Calculated properties

Task: estimate the LAK ΔSCF on r2SCAN geometries result for an O atom (neighbours Ga at 1.84 Å (which has 4 O), Zn at 1.98 Å (4 O), Zn at 2.15 Å (4 O), In at 2.20 Å (5 O)) in a-InGaZnO4 obtained at a quenching rate of 270 K ps⁻¹ (undefected host, quenched structure no. 2) (remark: not checked against measurements; a learned potential made the glass).
Answer: core-level O 1s binding-energy shift (relative to its element's mean in the defect-free film) 0.32 eV